{"formula": "H3PO4-induced Si–N scission of Si(OSiH3)2(NH2)-NHSiH3 (SiON cluster model) in water", "case": "3 further explicit waters, etchant at 1 mol/L, associative path", "xc": "r2SCAN-D4/SMD//B3LYP-D4", "remark": "this method missed its lab check", "G(product complex) − G(separated reactants) at 25 °C [kJ mol⁻¹]": -37.4}
{"formula": "non-crystalline In–Ga–Zn oxide with [In]:[Ga]:[Zn] = 1:1:2", "case": "O atom (bonded to 3 In and 1 Zn; 3.01 Å from the defect) at an O vacancy (charge +2; the missing O was bonded to 1 Ga and 2 Zn; nearest metals Zn at 1.9 Å, Zn at 2.1 Å, Ga at 2.6 Å, Ga at 3.1 Å and Zn at 3.2 Å)", "xc": "LAK on r2SCAN geometries", "remark": "such values missed their lab check; a learned potential made the glass", "¹⁷O quadrupolar coupling constant C_Q [MHz]": 3.16}
{"formula": "Si2N2O", "sg": "Cmc2_1", "case": "oxygen divacancy (VO–VO), in its lowest form at each charge", "xc": "r2SCAN", "remark": "its two charges lie on unlike sites or axes; not checked against measurements", "(+2/0) transition level above the valence band [eV]": 0.63, "shift per unit pressure of the (+2/0) defect level measured from the valence band edge, ET − EV [meV/GPa]": -34, "∂(E_CBM − ε(+2/0))/∂P [meV/GPa]": 100}
{"formula": "gas-phase reaction AsCl2(NHMe) → AsCl2 + NHMe", "xc": "CCSD(T)//PBE0-D3(BJ)", "remark": "not checked against measurements", "BDE at 298 K [kJ mol⁻¹]": 273.1}
{"formula": "OH-terminated m-HfO2(001) (7.6 bridging OH nm⁻²)", "case": "O atom (in C2H3O2; bonded to C, and to Hf of the surface) of reacted acetic acid (split into C2H3O2 (on Hf) and H (on O)), coverage 0.95 per nm²", "xc": "HSE06 ΔSCF on r2SCAN+rVV10 geometries", "remark": "not checked against measurements; other products may be lower", "O 1s core-level shift with respect to C-bound O in gaseous AcOH [eV]": -1.45}
{"formula": "the reaction Al(CH3CH(CH2)CH3)2(Me-amd)* → Al(CH3CH(CH2)CH3)2* + Me-amd* on Al/Ni-terminated NiAl(110)", "case": "Me-amd: N,N'-dimethylacetamidinate", "xc": "RPBE//rev-vdW-DF2", "remark": "the reactant is unbound in this method, so this means little", "reaction barrier measured from the adsorbed reactant [eV]": 0.24}
{"formula": "SiCl2F* → SiCl2* + F* on the Mo/Si-terminated (110) surface of tetragonal MoSi2", "xc": "harmonic transition-state theory on RPBE//rev-vdW-DF2", "remark": "no saddle was found on the path", "log10(k1/s⁻¹), forward step, T = 200 °C": 9.3, "log10(k1/s⁻¹), forward step, T = 300 °C": 10.2, "log10(k1/s⁻¹), forward step, T = 400 °C": 10.7, "lg(k_rev/s⁻¹) at 300 °C, site-normalised, unit coverages": 12.6}
{"formula": "reaction Pt(CH3)3Cp(g) + 1/3 Si3H8(g) → PtSi(s) + CpH(g) + 3/2 C2H4(g) + 7/3 H2(g)", "xc": "ωB97M-V with measured sublimation enthalpies and rev-vdW-DF2's formation energy of the solid", "remark": "this method missed its lab check", "enthalpy change of the reaction at 298 K [eV]": -2.08}
{"formula": "cleavage of the Si–O bond by the oxygen atom of NH2OH in a Si(OH)F2-OSiH3 cluster representing SiO2 in water", "case": "3 further explicit waters, etchant at 1 mol/L, associative path", "xc": "PBE0-D3(BJ)/SMD//B3LYP-D4", "remark": "this method missed its lab check; the change with temperature is unreliable", "log10(k_Eyring/s⁻¹) per bond at 80 °C with 1 mol/L etchant": 2.1}
{"formula": "gaseous RuBr2", "case": "name: ruthenium dibromide", "xc": "ωB97M-V//ωB97X-D3(BJ)", "Ru-centred 4d character of the orbital holding the additional electron in the structurally relaxed anion [%]": 60, "Ru-centred 5s character of the orbital holding the additional electron in the structurally relaxed anion [%]": 33, "Br-centred 4p character of the orbital holding the additional electron in the structurally relaxed anion [%]": 6, "rms radius of the added electron's orbital at the anion equilibrium geometry [Å]": 1.6}
{"formula": "Si(100)-(2×1), with one OH and one H on each dimer, and every OH on the same side of the row", "case": "reaction BuSH → SBu* + H* (by S-H scission, opening one of the surface's Si-Si bonds; BuSH = butanethiol), 1.18 nm² cell", "xc": "r2SCAN+rVV10", "remark": "this method missed its lab check on barriers", "energy barrier with respect to the adsorbed state [eV]": 1.58, "transition-state level, with the zero of energy at the separated reactants [eV]": 0.93}
{"formula": "CH3COH* → CH3CO* + H* on Rh(111)", "xc": "harmonic transition-state theory on rev-vdW-DF2", "remark": "this method missed its lab check on barriers", "log10(k1/s⁻¹), forward step, T = 200 °C": 10.0, "log10(k1/s⁻¹), forward step, T = 300 °C": 10.5, "log10(k1/s⁻¹), forward step, T = 400 °C": 10.9, "lg(k_rev/s⁻¹) at 300 °C, site-normalised, unit coverages": 4.9}
{"formula": "clean Co(0001) single-crystal surface", "case": "ordered monolayer of the amine C12H27N (R-NH2 → RNH2*, R = dodecyl), 5.44 molecules per nm², 2 per cell", "xc": "BEEF-vdW on rev-vdW-DF2 geometries", "remark": "not checked against measurements; uncertain by about 0.2 μB", "Δμ_spin of the ferromagnetic slab (coated − uncoated) [μB per molecule]": -0.2}
{"formula": "alpha-quartz SiO2", "case": "substitutional C impurity at the Si site (CSi), net spin 1 μB at charge +1 and 0 μB at charge 0", "xc": "DD-r2SCAN", "remark": "such values missed their lab check", "vertical photoluminescence energy for electron capture at charge +1 [eV]": 4.83, "vertical electron photoionization energy of the defect in charge state 0 [eV]": 10.46, "vertical optical emission energy, defect to valence band, charge 0 before capture [eV]": 0.12, "vertical hole photoionization energy of the defect in charge state +1 [eV]": 5.75}
{"formula": "amorphous indium zinc oxide with an atomic In:Zn ratio of 1:1", "case": "36 In atoms, defect-free, quenched sample 3", "xc": "LAK on r2SCAN geometries", "remark": "such values missed their lab check, which had only other elements; a learned potential made the glass", "mean absolute C_Q(¹¹⁵In) (all sites) [MHz]": 195, "average absolute nuclear quadrupole coupling constant (C_Q) of ¹¹⁵In for the 15 sites with 5-fold oxygen coordination [MHz]": 219, "average absolute nuclear quadrupole coupling constant (C_Q) of ¹¹⁵In for the 21 sites with 6-fold oxygen coordination [MHz]": 178}
{"formula": "non-crystalline InGaZnO4", "case": "O atom (bonded to 1 In, 1 Ga and 1 Zn; 3.59 Å from the defect) at an O vacancy holding two H (charge +2; as one H on metal and a hydroxyl; the missing O was bonded to 3 In and 1 Ga; nearest metals In at 2.1 Å, In at 2.2 Å, Ga at 2.3 Å, In at 2.4 Å and Ga at 3.4 Å)", "xc": "LAK on r2SCAN geometries", "remark": "such values missed their lab check; a learned potential made the glass", "¹⁷O quadrupolar coupling constant C_Q [MHz]": 4.35}